With r²SCAN, we obtain for the strontium niobium oxide Sr2Nb5O9 (P4/mmm, no. 123) a shear modulus of 109 GPa and a Young's modulus of 277 GPa.